{"formula": "Ca2PbF6", "sg": "P-3m1", "case": "(10-10) surface, 7.0 Å film", "xc": "PBE0@PBE", "calculated smallest direct gap [eV]": 7.178}
{"formula": "Ag2CO3", "sg": "P21/m", "case": "(001) surface, 14.8 Å film", "xc": "DFT (PBEsol)", "calculated smallest direct gap [eV]": 0.878}
{"formula": "InGaS₂", "sg": "R3m, rhombohedral", "xc": "DFT (PBEsol)", "calculated smallest direct gap [eV]": 0.853}
{"formula": "AlBAs₂", "sg": "R3m, rhombohedral", "case": "(112̄0)-oriented surface, 3.7 Å thick", "xc": "PBE0@PBE", "calculated smallest direct gap [eV]": 2.920}